First-principles data

At the LDA on PBEsol geometries level, random substitution of aluminum by gallium in Al (aluminum) (space group Fm-3m) (25.0 per 100 lattice sites) (remark: a cell changed shape, which a film might not allow) shows a g(EF), electronic density of states per atom at the Fermi level of 0.41 states/(eV atom).
According to LDA on PBEsol geometries, random substitution of ruthenium by cobalt in Ru (ruthenium) (space group P63/mmc) (3.1 per 100 lattice sites, begun with parallel moments) has a g(EF), electronic density of states per atom at the Fermi level of 0.92 states/(eV atom).
According to r2SCAN meta-GGA, a freestanding 1.92-nm-diameter nanowire oriented along the [111] direction of NiAl (nickel monoaluminide) (space group Pm-3m) (122 atoms per repeat, as Al61Ni61) has a g(EF), electronic density of states per atom at the Fermi level of 0.514 states/(eV atom).
According to DFT (PBEsol), random substitution of rhodium by copper in Rh (rhodium) (space group Fm-3m) (12.0 per 100 lattice sites) has a g(EF), electronic density of states per atom at the Fermi level of 1.3 states/(eV atom).
At the r2SCAN on PBEsol geometries level, O atoms dispersed at random in the lattice interstices of VSi2 (vanadium disilicide) (space group P6222) (12.2 per 100 lattice sites, begun with parallel moments) (remark: the interstitials may not be on their most stable site; this functional tends to overestimate metals' moments) shows a g(EF), electronic density of states per atom at the Fermi level of 0.36 states/(eV atom).
According to RPBE on rescaled r2SCAN geometries, a freestanding 0.89-nm-thick (001)-oriented thin film of Cu3Al (space group Pmmn) (with the a axis shorter than b, 8 atomic layers, both faces Al/Cu-terminated and cut 0.77 Å above the next Cu layer) has a g(EF), electronic density of states per atom at the Fermi level of 0.298 states/(eV atom).
According to DFT (PBEsol), randomly placed Zr atoms on Mo sites in Mo (space group Im-3m) (12.0 per 100 lattice sites) has a g(EF), electronic density of states per atom at the Fermi level of 0.55 states/(eV atom).
At the r2SCAN meta-GGA level, a freestanding 0.84-nm-diameter nanowire oriented along the [0001] direction of Ni2Al3 (space group P-3m1) (20 atoms per repeat, as Al12Ni8) shows a g(EF), electronic density of states per atom at the Fermi level of 0.740 states/(eV atom).